With r2SCAN+rVV10, we obtain for Y₆SbSe₄ (space group Cmcm) a cell volume per atom of 25.2 Å³/atom.
With hybrid DFT (HSE06), we obtain for BiV₃O₉ (space group C222₁) a computed lowest direct bandgap of 4.06 eV and a computed band gap in the presence of spin-orbit coupling of 3.81 eV.
Calculations on La₆Rh₃Ir (space group P2₁/m) with r2SCAN+rVV10 yield a B0 of 60 GPa.
Calculations on Cd₂₄Be₅SnSe₃₀ (space group C2) with HSEsol yield a total magnetic moment per atom of 0.00 μB per atom.
Calculations on AgCd2AlSe4 (space group I-42m) with r2SCAN+rVV10 yield a cell volume per atom of 26.3 Å³/atom.
With r2SCAN+rVV10, we obtain for La3MgO (space group Pm-3m) a B0 of 60 GPa.
With r2SCAN+U, we obtain for Al7W8MoO32 (space group Cm) a ρ of 7.71 g/cm3 and an E_hull (compound itself excluded from the hull) of 13 meV atom⁻¹.
Calculations on LiTi4N5 (space group I4/m) with DFT (r2SCAN) yield a G of 201 GPa and a Young's modulus E of 480 GPa.
With r2SCAN+rVV10, we obtain for SnSiO₃ (space group R-3) a total magnetic moment per atom of 0.00 μB per atom.
Calculations on the ThTi₂O₆ (1 1 0) surface (space group C2/c) (atoms: as cut) with DFT (r2SCAN) yield a semilocal IP of 7.61 eV and an electron affinity Eea calculated with a semilocal XC functional of 3.90 eV.
Calculations on BaFe3As3 (space group P21/m) with DFT (r2SCAN) yield a B0 of 51 GPa.
Calculations on HfCrGe₂ (space group Pbam) with DFT (r2SCAN) yield a ρ of 9.66 g/cm3, an E_hull (compound itself excluded from the hull) of -12 meV atom⁻¹, an atomisation energy per atom of 4.80 eV atom⁻¹ and a DOS at the Fermi level of 0.54 per eV per atom.